| crystal | space group | system | method | remark | initial-state Ge 2p core-level binding energy shift relative to the pristine crystal for an atom 1.1 Å from the defect center [eV] | initial-state Si 2p core-level binding energy shift relative to the pristine crystal for an atom 2.7 Å from the defect center [eV] | Si 2p core-electron binding energy shift ΔCEBE referenced to defect-free bulk (initial-state model, mean of 2 atoms at a distance of 3.1 Å from the defect centre) [eV] | Ge 2p core-electron binding energy shift ΔCEBE referenced to defect-free bulk (initial-state model, mean of 2 atoms at a distance of 3.2 Å from the defect centre) [eV] | initial-state Ge 2p core-level binding-energy shift relative to the perfect crystal (single atom 3.7 Å from the defect center, lower value of the 2 inequivalent sites at that distance) [eV] | initial-state Ge 2p core-level binding energy shift relative to the pristine crystal, averaged over 2 atoms at 3.7 Å from the defect center (higher value of 2 inequivalent site types at that distance) [eV] |
|---|---|---|---|---|---|---|---|---|---|---|
| zinc-blende SiGe | F-43m | Ga on Si's site next to interstitial O, an ordered alloy, charge -1 | r2SCAN | such values missed their lab check; one k-point can split like atoms by about 0.3 eV | -0.62 | -0.21 | -0.46 | -0.56 | -0.57 | -0.37 |